amorphous gallium zinc oxide with an atomic Ga:Zn ratio of 1:2, O atom (bonded to 1 Ga and 2 Zn; 3.44 Å from the defect) at an O vacancy with one H 3.9 Å away (charge -1; as H on metal; the missing O was bonded to 4 Zn; the metals nearest to the vacant site are Zn at 1.6 Å, Zn at 1.8 Å, Zn at 1.9 Å, Zn at 2.1 Å and Zn at 2.9 Å)
functional: HSE06 on r²SCAN geometries
remark: such values missed their lab check; a learned potential made the glass; it may ionize in a larger cell; metals trap two of the electrons, and in HSE06 such forms are almost never as stable as charge +1
¹⁷O NMR quadrupolar coupling parameter C_Q: 4.05 MHz

AB-type thermal ALD of Rh on Rh(111) (A = [RhCl(CO)2]2, B = CH3CH(CH3)OH), doses: 10 Pa for 2 s then 100 Pa for 10 s, with 5 s purges
functional: a mean-field microkinetic model on optB88-vdW//rev-vdW-DF2 (worse than guessing on published processes)
remark: this model missed its lab check; the model has no sink for the precursor's carbon, so any that stays limits growth; no growth of Rh; that may be false, as this functional puts deposition too far uphill
net growth per cycle (GPC) of Rh at 200 °C: 0.0098 atoms/nm²